Q: What does r²SCAN+rVV10 give for the (110) surface of Li6Ba2Mg [C2/m]?
A: The surface formation energy is 0.5 J/m^2.